We ran r2SCAN+rVV10 on the (110) surface of SnSiS3 [P21/c] (top layer S (out of 3 S), then S, S (out of SnS), Si, Si, S, Sn (out of SnS), 2 S (out of 3 S) and Sn, from the bulk band edges) and found that its electron affinity is 4.23 eV.
We ran r2SCAN+rVV10 on the (101) surface of Rb2MoS4 [Pnma] (top layer Rb, then 2 S, S, Mo, Rb, RbS2 and S) and found that its outer atoms move out from slab middle (Rb) is -0.31 Å.
We ran r²SCAN on a random solid solution of Pd0.233Zn0.767Cu [Pm-3m] (remark: The cell didn't keep the structure that is given, since its atoms lie 0.36 Å (rms) from their sites and it was strained by 11%, so its values are those of a distorted form) and found that its mean lengths of the given structures bonds (Pd–Cu) is 2.64 Å and its mean lengths of the given structures bonds (Zn–Cu) is 2.59 Å.
When Cu on Sc's site in Cu2ScInO4 [P-3m1] is calculated with HSE (remark: further charges may be stable), the transition level above valence band (0/-1) is 0.19 eV and the transition level below conduction band (0/-1) is 1.92 eV.
We ran r²SCAN on the (10-10) surface of Zn4InGaO7 [P63/mmc] (top layer Zn2GaO4, then Zn4In2O6, from the bulk band edges) and found that its electron affinity is 4.58 eV.
When Sr_Hf–Ga_Hf in HfZrO4 [Pc] (long-range-ordered alloy) is calculated with HSE (remark: the host may rearrange around Ga_Hf–Sr_Hf(0)), the binding energy (positive if they attract) (between neutral defects) is 1.19 eV.
We ran r2SCAN+rVV10 on the (010) surface of CdZnTeSe [Cc] (top layer CdTe, then ZnSe) and found that its calculated gap at face is 1.30 eV.
We ran r2SCAN+rVV10 with HSE06 band edges on Te on As's site in RbGe3As3 [Pnma] (site 4c at 0.12 0.25 0.42, in the growth that favours it most) (remark: further charges may be stable) and found that its formation energy with Fermi level in mid gap is 1.14 eV.